Calculated properties

PBEsol predicts that the band of the bend of OH bonded to Si (the higher in wavenumber of 2 such; one mode per cell) at the reacting site after the step O-HfCl3* + NH3 → O-HfCl2(NH2)* + HCl (earlier: HfCl4 binds at O-H and loses Cl as HCl) on hydroxylated α-cristobalite SiO2(101) (single silanols, 4.9 OH/nm²) (1.6 nm² supercell) (remark: such values missed their lab check in r2SCAN+rVV10; the product may have lower forms) has a harm. freq. of 1192 cm⁻¹.

r2SCAN+rVV10 predicts that the band of the scissor of NH2 bonded to Si (4 modes per cell) on NH2/H-terminated Si(100)-(2×1) (one of each per dimer, all NH2 on the same side of the dimer row) (1.2 nm² supercell) has an intensity-weighted band centre (harmonic) of 1568 cm⁻¹ and a ν̃_harm with H replaced by ²H of 1164 cm⁻¹.